{"formula": "Pt4LaBa5", "sg": "C2/m, #12", "xc": "r2SCAN meta-GGA", "density of states at the Fermi level with spin-orbit coupling [per eV per atom]": 0.52}
{"formula": "ZnAu12Cu3", "sg": "P4/mmm, #123", "xc": "r2SCAN meta-GGA", "density of states at the Fermi level with spin-orbit coupling [per eV per atom]": 0.29}
{"formula": "Tl-2234 (Cu4Ca3Ba2Tl2O12)", "xc": "r2SCAN meta-GGA", "density of states at the Fermi level with spin-orbit coupling [per eV per atom]": 0.09}
{"formula": "MnFe2Ir", "sg": "P4/mmm", "xc": "r2SCAN meta-GGA", "density of states at the Fermi level with spin-orbit coupling [per eV per atom]": 0.47, "cohesive energy with SOC [eV per atom]": 4.90}
{"formula": "Al3PtCa2", "sg": "P6_3/mmc, #194", "xc": "r2SCAN meta-GGA", "density of states at the Fermi level with spin-orbit coupling [per eV per atom]": 0.38, "cohesive energy with SOC [eV per atom]": 4.09}
{"formula": "ZrTaNb2Co2", "sg": "Fmm2", "xc": "r2SCAN meta-GGA", "density of states at the Fermi level with spin-orbit coupling [per eV per atom]": 0.94, "cohesive energy with SOC [eV per atom]": 5.94}
{"formula": "Sn6NiSr2", "sg": "Amm2, #38", "xc": "r2SCAN meta-GGA", "density of states at the Fermi level with spin-orbit coupling [per eV per atom]": 0.39}
{"formula": "IrFe2Zr6", "sg": "Immm, #71", "xc": "r2SCAN meta-GGA", "density of states at the Fermi level with spin-orbit coupling [per eV per atom]": 0.81, "cohesive energy with SOC [eV per atom]": 5.68}
{"formula": "Nb2SbO6", "sg": "C2/c, #15", "xc": "r2SCAN meta-GGA", "density of states at the Fermi level with spin-orbit coupling [per eV per atom]": 0.14}
{"formula": "PtYSi3", "sg": "I4mm, #107", "xc": "r2SCAN meta-GGA", "density of states at the Fermi level with spin-orbit coupling [per eV per atom]": 0.30, "cohesive energy with SOC [eV per atom]": 5.40}
{"formula": "AlPtSi", "sg": "F-43m, #216", "xc": "r2SCAN meta-GGA", "density of states at the Fermi level with spin-orbit coupling [per eV per atom]": 0.30, "cohesive energy with SOC [eV per atom]": 5.26}
{"formula": "SnRu4Sc5", "sg": "P4/mmm, #123", "xc": "r2SCAN meta-GGA", "density of states at the Fermi level with spin-orbit coupling [per eV per atom]": 0.45}
{"formula": "Ga3ZnIr4Sr2", "sg": "P-4m2, #115", "xc": "r2SCAN meta-GGA", "density of states at the Fermi level with spin-orbit coupling [per eV per atom]": 0.36}
{"formula": "half-Heusler SnInLi", "xc": "r2SCAN meta-GGA", "density of states at the Fermi level with spin-orbit coupling [per eV per atom]": 0.05}
{"formula": "AlMg14Sb", "sg": "Amm2, #38", "xc": "r2SCAN meta-GGA", "density of states at the Fermi level with spin-orbit coupling [per eV per atom]": 0.33}
{"formula": "Hf3Zr2TaN6", "sg": "C2/m", "xc": "r2SCAN meta-GGA", "density of states at the Fermi level with spin-orbit coupling [per eV per atom]": 0.33, "cohesive energy with SOC [eV per atom]": 7.21}